Calculated properties

1. Ti2RuNiSi2 (space group R-3m), neutral Si-on-Ni antisite, 24-atom cell, from the pure elements: MACE-MPA-0 (machine-learned potential) energy of formation 1.18 eV
2. ordered Mg0.5Zn0.5O (space group R-3m), neutral magnesium-on-zinc antisite defect, 32-atom cell, μi = μi(pure element): MACE-MPA-0+D3(BJ) (machine-learned potential) energy of formation -3.04 eV
3. W4Se5Te3 (space group P3m1), neutral Se-on-W antisite (site 2 of 4), 36-atom cell, from the pure elements: PET-OMAD-S+D3(BJ) (machine-learned potential) energy of formation 3.20 eV
4. AlB2-type TaB2 (space group P6/mmm), neutral hydrogen interstitial, Ta-rich limit, 24-atom supercell: MACE-MPA-0 (machine-learned potential) energy of formation 1.43 eV